Computed values

crystal & case & method & remark & base-10 logarithm of the high-pressure-limit probability of reaction per collision at 100 °C & base-10 logarithm of the high-pressure-limit probability of reaction per collision at 200 °C & base-10 logarithm of the high-pressure-limit probability of reaction per collision at 300 °C & base-10 logarithm of the high-pressure-limit probability of reaction per collision at 400 °C \\
\hline
Rh(acac)(CO) + CH$_4$ → RhH(acac)(CH$_3$)(CO) (gas-phase oxidative addition) & acac: acetylacetonate & transition-state theory with Eckart tunneling on ωB97M-V//ωB97X-D3(BJ) & this method missed its lab check on rates; overstated, as the saddle lies below the reactants; may be far slower at low pressure & -1.9 & -2.3 & -2.6 & -2.7 \\